crystal, symmetry, system, theory, "κC/(κP + κC) at 300 K (phonon BTE, ML potential) [%]", 4ph share of the total scattering rate of heat-carrying phonons at 300 K (phonon BTE with an ML potential) [%], phonon MFP at 50% of cumulative κL at 300 K from the Boltzmann transport equation with an MLIP [nm], MLIP lattice thermal conductivity in the a direction at 300 K from the phonon BTE [W m-1 K-1], MLIP-based phonon thermal conductivity in the b direction at 300 K from Boltzmann transport theory [W m-1 K-1], c-axis κ_lat at 300 K from Boltzmann transport with a machine-learned force field [W m-1 K-1], experiment
CuPtO2, Pmna, "temperature: 300, grain: 50", "Boltzmann equation in PET-OMat, on a structure that the potential relaxed and DFT didn't", 0.59, 12.4, 108.7, 34.37, 18.68, 27.76, -
IrPS, Pmn21, temperature: 300, "Boltzmann equation in PET-MAD, on a structure that the potential relaxed and DFT didn't", 0.07, 3.0, 201.7, 62.72, 41.81, 51.42, -
TiBa3O5, P4/ncc, temperature: 300, "Boltzmann equation in PET-MAD, on a structure that the potential relaxed and DFT didn't", 39.31, 16.2, 5.1, 1.28, 1.28, 1.36, -
MgMnF6, R-3, temperature: 300, "Boltzmann equation in PET-OMat, on a structure that the potential relaxed and DFT didn't", 5.80, 15.5, 21.9, 5.33, 5.33, 7.20, -
Ga3Al5O12, Cm, temperature: 300, "Boltzmann equation in PET-MAD, on a structure that the potential relaxed and DFT didn't", 2.56, 3.1, 62.2, 14.06, 27.87, 15.91, -
ThBaTe3, Pnma, temperature: 300, "Boltzmann equation in PET-MAD, on a structure that the potential relaxed and DFT didn't", 13.00, 14.0, 8.9, 0.45, 1.22, 0.43, -
BeB2C2, Pmmn, temperature: 300, "Boltzmann equation in PET-MAD, on a structure that the potential relaxed and DFT didn't", 0.51, 2.8, 169.7, 48.45, 172.48, 196.77, -
Ga2CaO4, Pnma, temperature: 300, "Boltzmann equation in PET-MAD, on a structure that the potential relaxed and DFT didn't", 10.00, 3.0, 19.5, 6.57, 10.83, 5.24, -
HgCu2Cs4O4, C2/m, temperature: 300, "Boltzmann equation in PET-MAD, on a structure that the potential relaxed and DFT didn't", 45.00, 16.0, 3.9, 0.45, 0.44, 0.45, -
CdCuGeSiAs3Te, P1, temperature: 300, "Boltzmann equation in PET-MAD, on a structure that the potential relaxed and DFT didn't", 1.28, 9.4, 136.2, 5.37, 5.51, 5.36, -
ZnHgMg2S4, I-42m, temperature: 300, "Boltzmann equation in PET-MAD, on a structure that the potential relaxed and DFT didn't", 3.43, 18.9, 41.3, 4.65, 4.65, 3.05, -
Al2SiO5, Pnma, temperature: 300, "Boltzmann equation in PET-MAD, on a structure that the potential relaxed and DFT didn't", 4.40, 7.7, 40.2, 13.15, 13.60, 24.68, "thermal conductivity = 9.08 W/(m K) (sillimanite, 298 K, natural), thermal conductivity = 9.1 W/(m K) (sillimanite, 293 K)"
SnK4O4, C2/c, temperature: 300, "Boltzmann equation in PET-MAD, on a structure that the potential relaxed and DFT didn't", 35.00, 20.0, 5.9, 1.16, 1.05, 1.15, -
K2CdZn2SnTe6, C2/c, temperature: 300, "Boltzmann equation in PET-MAD, on a structure that the potential relaxed and DFT didn't", 49.21, 14.3, 6.7, 0.35, 0.32, 0.19, -
AlBeBS4, I-4, "temperature: 300, grain: 20", "Boltzmann equation in PET-MAD, on a structure that the potential relaxed and DFT didn't", 0.24, 3.0, 125.4, 37.37, 37.37, 30.56, -
TiGe2O6, P42/mnm, temperature: 300, "Boltzmann equation in PET-MAD, on a structure that the potential relaxed and DFT didn't", 4.00, 4.0, 50.9, 17.79, 17.79, 23.95, -
SnAlO3, P-31m, temperature: 300, "Boltzmann equation in PET-MAD, on a structure that the potential relaxed and DFT didn't", 2.86, 3.2, 174.4, 19.37, 19.37, 13.04, -
TiMn2O6, P-31m, temperature: 300, "Boltzmann equation in PET-OMat, on a structure that the potential relaxed and DFT didn't", 5.00, 8.0, 15.8, 9.69, 9.69, 8.25, -
YLaB2O6, P21/c, temperature: 300, "Boltzmann equation in PET-MAD, on a structure that the potential relaxed and DFT didn't", 45.86, 9.8, 2.1, 1.25, 1.25, 1.09, -
Be2SiO4, I-42d, "temperature: 300, grain: 20", "Boltzmann equation in PET-MAD, on a structure that the potential relaxed and DFT didn't", 0.82, 1.9, 132.1, 90.40, 90.40, 88.92, -
Be3GePN5, Cm, temperature: 300, "Boltzmann equation in PET-MAD, on a structure that the potential relaxed and DFT didn't", 0.22, 2.5, 88.2, 37.77, 111.33, 41.44, -
CaAs2O6, P63/mcm, temperature: 300, "Boltzmann equation in PET-MAD, on a structure that the potential relaxed and DFT didn't", 2.03, 2.9, 52.0, 24.36, 24.36, 8.95, -
InMg2PS2, Imm2, temperature: 300, "Boltzmann equation in PET-MAD, on a structure that the potential relaxed and DFT didn't", 1.00, 8.0, 121.7, 20.99, 12.86, 12.89, -
SnAu2Rb2Se2S2, Pbcn, temperature: 300, "Boltzmann equation in PET-MAD, on a structure that the potential relaxed and DFT didn't", 37.11, 18.2, 4.5, 0.19, 0.47, 0.30, -